formula	method	remark	result
V(110) on SnO2(110) (rutile structure)	r²SCAN+rVV10	the interface didn't stay intact; this method failed its lab check	work of separation 4.97 J/m²; work of adhesion (at most twice the metal's surface energy) 4.97 J/m²; contact angle 46 degrees
P-421c Pd4S(110) on Cmc21 Si2N2O(100)	r²SCAN+rVV10 with HSE06 band edges	this method failed a lab check: a barrier's change between two metals on one substrate	electron barrier 4.22 eV; hole barrier 2.43 eV
beryllium on aluminum nitride (0001)	r²SCAN with HSE06 band edges	this method failed its lab check	electron barrier 2.84 eV; hole barrier 2.77 eV
amorphous SiO₂/largely crystalline HfO₂ with a layer of Eu-La oxide containing 75% Eu and 25% La	r²SCAN	a learned potential made the glass	threshold shift -0.453 V; added thickness 2.793 Å; energy per cation from its crystalline oxide -0.264 eV
tungsten(111) contact to 1L tin diselenide	r²SCAN+rVV10	the sheet didn't stay whole	unrelaxed work of separation 5.992 J/m²; spacing 1.552 Å; work function of the contact 4.215 eV; change of vacuum level on adding the sheet 1.548 eV
Fm-3m PbSe(100) on R-3c AlF3(01-12)	r²SCAN+rVV10	-	work of separation 0.22 J/m²; shortest distance across 2.84 Å; interface dipole -0.06 eV
epitaxial strontium hafnate on top of germanium(001), with 0 added O atoms	r²SCAN+rVV10	not checked against measurements	electronic permittivity of the film along the normal 4.20
cubic boron phosphide (110) grown on cubic germanium(110)	r²SCAN+rVV10 with HSE06 band edges	-	valence offset (film less substrate) -0.82 eV; conduction offset (film less substrate) 0.46 eV